Simulation summary

crystal  space group  system  method  remark  result
TiNbAlN  P-6m2  neutral Ti interstitial, 32-atom cell  WC  -  D(E) averaged from about 0.4 eV below to about 0.4 eV above E$_{F}$ 0.507 states/eV per atom
Cs3K2LiBi2  R-3m  -  PBEsol  doubtful  direction-averaged hole mass m$_{h}$ (harmonic mean) 1.323 mₑ
Sc2S  P63/mmc  (10-10) surface, 5.9 Å film  HSE06  -  calculated bandgap 0.00 eV
KNaWO2F4  P4/nmm  N substituting for O (site 1 of 2), 25% N  PBEsol  -  net magnetic moment of the simulation cell (spin only) 1 Bohr magnetons; maximum local spin moment 0.484 Bohr magnetons